Computed values

DFT-r2SCAN predicts that LiB3O5 (space group C2, monoclinic) has a density of 2.35 g cm⁻³ and a cohesive energy per atom of 6.35 eV per atom. In experiments on LiB3O5 (Pna21), the density is 2.478 g/cm³ (single crystal).
DFT-r2SCAN predicts that MgZrI4 (space group P3m1, trigonal) has a total magnetic moment per atom of 0.00 μ_B/atom.
DFT-HSE06 predicts that BeMnO2 (space group Pna21, orthorhombic) has a total magnetic moment per atom of 0.00 μ_B/atom.
DFT-HSE06 gives La2S3 (space group Cmcm) a computed Eg of 1.72 eV. As measured, La2S3 (phase not stated) has a band gap of 2.8 eV.
DFT-r2SCAN gives RbNa2P (space group Fm-3m, cubic) a cell volume per atom of 24.7 Å³/atom.
DFT-r2SCAN gives Na2Zn (space group I4/mmm, tetragonal) a formation energy from the elements of 0.12 eV per atom.
DFT-r2SCAN predicts that CoZn6P4 (space group P-43m) has a largest atomic magnetic moment of 1.48 μ_B, a net magnetization of 0.00 T, an abs(P(EF)) of 0.0 % and an energy of the lowest non-ferromagnetic order relative to the ferromagnetic state of -23 meV per magnetic atom.
DFT-r2SCAN gives KScF4 (space group Cmcm, orthorhombic) a shear modulus G of 23 GPa and a modulus of elasticity in tension of 58 GPa.